DFT results

crystal, symmetry, system, functional, remark, result
Co4NiSi10, R-3m, +3% shear strain between [1-100] and [0001], r²SCAN, -, "near-Fermi-level density of states (DOS, window half-width ≈ 0.4 eV) 0.276 states/eV per atom; E_strained − E_unstrained 2.728 meV atom⁻¹; shear stress σ_s 2.301 GPa"
TaNbW2, C2/m, C2/m order with 67% unlike pairs, GGA-PBE, -, "near-Fermi-level density of states (DOS, window half-width ≈ 0.4 eV) 0.717 states/eV per atom; total energy minus that of the C2/m configuration in which 44% of pairs are unlike 1.256 meV atom⁻¹"
HfZr2TiN4, F222, -, BLYP, -, "near-Fermi-level density of states (DOS, window half-width ≈ 0.4 eV) 0.411 states/eV per atom; energy relative to the ordered I4/mmm structure -2.916 meV atom⁻¹"
CuPt-ordered Ga2AsSb, R3m, -, GGA-PBE, -, "near-Fermi-level density of states (DOS, window half-width ≈ 0.4 eV) 0.060 states/eV per atom"
Cu5Au3Sb8, #164, -, GGA-PBEsol, -, "near-Fermi-level density of states (DOS, window half-width ≈ 0.4 eV) 0.425 states/eV per atom"
Bi3In5, #140, 4 GPa, PBE+D3, -, "near-Fermi-level density of states (DOS, window half-width ≈ 0.4 eV) 0.473 states/eV per atom"
AlTaZrC, #164, -, optB88-vdW, -, "near-Fermi-level density of states (DOS, window half-width ≈ 0.4 eV) 0.367 states/eV per atom"
ZnMn2S3, #12, C2/m configuration, r²SCAN, not the ground state, "near-Fermi-level density of states (DOS, window half-width ≈ 0.4 eV) 0.140 states/eV per atom; spin polarization P close to the Fermi level 30.23 %; largest local magnetic moment (spin contribution) 4.311 μB"
m-Ni4B3, -, "+2% biaxial strain in (001), no Poisson relaxation", GGA-PBEsol, -, "near-Fermi-level density of states (DOS, window half-width ≈ 0.4 eV) 0.433 states/eV per atom"
Ta2HfC3, #12, "ε_[010] = +1.5%, uniaxial", GGA-PBEsol, -, "near-Fermi-level density of states (DOS, window half-width ≈ 0.4 eV) 0.282 states/eV per atom"
Ti3Nb3C4Si2, P3m1, -, LDA, -, "near-Fermi-level density of states (DOS, window half-width ≈ 0.4 eV) 0.401 states/eV per atom"
AlMg10As, #38, "ε_[010] = +1.2%, uniaxial", GGA-PBEsol, -, "near-Fermi-level density of states (DOS, window half-width ≈ 0.4 eV) 0.391 states/eV per atom; applied uniaxial stress (σ > 0 for tension) 0.696 GPa"